DFT results

formula & symmetry & case & method & remark & result \\
\hline
YGe2NbO6 & Amm2 & (010) surface, 12.4 Å film & r2SCAN+D3(BJ)-ATM & - & electron affinity 3.09 eV \\
trigonal silver fulminate (AgNCO) & - & Li on the Ag site (LiAg), on 1 of 6 sublattice sites & DFT (PBEsol) & - & substitution energy -2.34 eV \\
Hg3Zn5S3Se5 & P3m1 & neutral antisite Se on the Zn sublattice (SeZn) (site 4 of 5), pure-element reservoirs, 48-atom supercell & PET-OMat-S (machine-learned potential) & - & formation energy 2.77 eV \\
Ba3Nb2TiO9 & P-3m1 & neutral vacancy on the O sublattice (VO) (next to 2 Nb), 30 atoms/cell & hybrid DFT (HSE06) & - & density of states within about 0.4 eV of the Fermi level 0.273 states/eV per atom \\
In3GaN4 & I-42m & neutral H at an interstitial site (H_i), pure-element reservoirs, 32-atom supercell & PET-OMat-S (machine-learned potential) & - & formation energy 0.63 eV \\
Sc4ZrPd5 & P4/mmm & (110) surface, 9.1 Å film & DFT (r2SCAN) & - & density of states within about 0.2 eV of the Fermi level 0.699 states/eV per atom \\
MgZn2S2Se & Cm & Ag on the Mg site (AgMg), on 1 of 6 sublattice sites & r2SCAN+D4 & doubtful: the moment doesn't fit the electron count, so bands are partly filled on this k-mesh & net spin moment of the cell 0.861 μB; largest spin moment on one atom 0.167 μB \\
Cu4Zn3 & R-3 & - & DFT (PBEsol) & - & density of states within about 0.4 eV of the Fermi level 0.260 states/eV per atom \\
NbMoCo4(10-10) & P-3m1 & 4.0 Å thick layer & hybrid DFT (HSE06) & - & density of states within about 0.2 eV of the Fermi level 0.351 states/eV per atom; spin polarisation near the Fermi level -0.53 % \\
Rb2NaAsF6 & Fm-3m & Cd on the Na site (CdNa), on 1 of 4 sublattice sites & DFT (r2SCAN) & - & lattice constant a 8.729 Å; mean distance from the doped site to its 6 nearest neighbours 2.301 Å; change in volume per atom 3.551 % \\
Ti2TaGe6 & C222 & Si substituting for Ge (next to 5 Ge, 1 Ta and 4 Ti), 1 in 24 & DFT (r2SCAN) & - & density of states within about 0.4 eV of the Fermi level 0.322 states/eV per atom \\
TiRuP & P31m & S on the P site (SP) (next to 6 Ru and 3 Ti), on 1 of 9 sublattice sites & DFT (r2SCAN) & - & substitution energy 1.06 eV \\
Sr8Pd5Au & I-4 & neutral Au-on-Pd antisite (site 2 of 2), 28-atom cell & DFT (r2SCAN) & - & density of states within about 0.4 eV of the Fermi level 0.484 states/eV per atom \\
Nb2WMo2S10 & Cm & sheet, 1 layer & r2SCAN+D3(BJ)-ATM & - & cleavage energy 0.36 J/m² \\
Ta2WMn & Fm-3m & - & HISS & - & density of states within about 0.2 eV of the Fermi level 0.738 states/eV per atom; mean Fermi velocity 4.423 10⁵ m/s \\
K3V5O14 & P31m & Sn on the vanadium site (Sn_V) (4-fold site), on 1 of 10 sublattice sites & DFT (r2SCAN) & - & lattice constant a 8.670 Å; lattice constant c 5.224 Å; mean distance from the doped site to its 4 nearest neighbours 1.950 Å; change in volume per atom 3.777 % \\
BaCu2O2 & I41/amd & - & hybrid DFT (HSE06) & - & median energy of the optical transitions 6.498 eV \\
Nb2RuSi2(100) & P4/mbm & 6.1 Å thick layer & DFT (r2SCAN) & - & mean distance to the nearest neighbour 2.483 Å; distance between the film's outermost nuclei 5.127 Å; shortest distance between two atoms 2.327 Å \\
beta-Nb2C(10-10) & - & 6.2 Å thick layer & DFT (r2SCAN) & - & surface energy 3.07 J/m² \\
Sc2HfIn3 & P4/mmm & (101) surface, 12.2 Å film & DFT (PBEsol) & - & work function 3.67 eV \\
La2BiSbO8 & C2 & - & TM & doubtful: it includes the strain energy of another functional's geometry & formation energy -2.30 eV per atom \\
Mn2Fe5(001) & P-1 & 12.3 Å thick layer & DFT (PBEsol) & - & net magnetic moment 1.99 μB per atom \\
RbGeF2Cl(010) & P21/m & 9.0 Å thick layer & hybrid DFT (HSE06) & - & computed band gap 4.74 eV \\
Ti6O & P-31c & C substituting for O, 1 in 6 & r2SCAN+D3(BJ) & - & substitution energy 4.29 eV \\
Ca2ZrO4 & Pbam & H on the O site (HO) (5-fold site), on 1 of 16 sublattice sites & DFT (r2SCAN) & - & net spin moment of the cell 1 μB; largest spin moment on one atom 0.205 μB \\
Ti2NbMo3(010) & Amm2 & 4.4 Å thick layer & HISS & doubtful & density of states within about 0.2 eV of the Fermi level 1.019 states/eV per atom \\
ScZrN2(110) & P4/mmm & 4.5 Å thick layer & hybrid DFT (HSE06) & - & computed band gap 0.00 eV \\
Ti4MnIr & - & film with its surfaces parallel to the (110) planes, ca. 8 Å thick, outermost iridium exchanged for copper & HISS & - & computed band gap 0.00 eV \\
Cs2IrCl4IBr & I4mm & - & DFT (r2SCAN) & - & density of states within about 0.4 eV of the Fermi level 0.578 states/eV per atom; spin polarisation near the Fermi level -48.57 %; largest spin moment on one atom 0.580 μB; energy of mixing from Cs2IrCl4Br2 and Cs2IrCl4I2 in the I4/mmm structure 2.265 meV/atom \\
Ta8RuAlC6 & P-6m2 & Sc on the Ta site (ScTa) (site 2 of 4), 3.12% Sc-doped & hybrid DFT (HSE06) & - & density of states within about 0.4 eV of the Fermi level 0.269 states/eV per atom \\
MnPtCuAl & F-43m & - & hybrid DFT (HSE06) & doubtful: it includes the strain energy of another functional's geometry & formation energy -0.64 eV per atom \\
WMoS4 & Cm & P on the S site (PS) (site 1 of 4), on 1 of 24 sublattice sites & r2SCAN+D3(BJ) & - & lattice constant a 12.29 Å; lattice constant b 3.182 Å; lattice constant c 5.510 Å; mean distance from the doped site to its 3 nearest neighbours 2.424 Å; change in volume per atom -0.917 % \\